* bixbyite indium oxide [Ia-3, No. 206], In monovacancy next to a Hf-on-In substitution, charge -1, spin 1/2, on the In site with 6 O at a mean 2.18 Å and the In site with 6 O at a mean 2.19 Å, about C1 symmetry, nucleus: In with 6 O at 2.06 to 2.30 Å, 2.3 Å from the atom with the most spin: DD-PBE0 on HSE06 geometries (remark: this charge is never the stable one; the isotropic part lacks core polarization) A_iso(¹¹⁵In) -141 MHz, axial component of the ¹¹⁵In hyperfine tensor, (A∥ − a_iso)/2 -1.92 MHz
* ZB indium phosphide, P-on-In antisite next to a P-on-In antisite, charge +1, spin 1/2, about C1 symmetry, nucleus: In with 4 P at 2.54 to 2.59 Å, 6.42 Å from the atom with the most spin: r2SCAN on HSE06 geometries (remark: this charge is never the stable one; the isotropic part lacks core polarization; in a test radical the isotropic part was over 25% off the all-electron value) A_iso(¹¹⁵In) 192 MHz, axial component of the ¹¹⁵In hyperfine tensor, (A∥ − a_iso)/2 8.57 MHz
* IGZO [P2/m, No. 10], Rh-on-Ga substitution, Ga and Zn ordered in rows, charge -1, spin 1/2, about Cs symmetry, nucleus: In with 6 O at 2.15 to 2.23 Å, 3.63 Å from the atom with the most spin, mean of 2 alike: DD-PBE0 on HSE06 geometries (remark: the isotropic part lacks core polarization) A_iso(¹¹⁵In) -4.72 MHz, axial component of the ¹¹⁵In hyperfine tensor, (A∥ − a_iso)/2 0.29 MHz